Calculated properties

formula, space group, system, method, result
HfGa7, Fm-3m, -, WC, mean density of states in a window of roughly ±0.4 eV centred on EF 0.465 states/eV per atom
trigonal F6GaNaSn, No. 149, "neutral Cu interstitial (Cu_i), supercell size: 27 atoms, reference: pure elements", SevenNet-0 (machine-learned potential), E_f 2.52 eV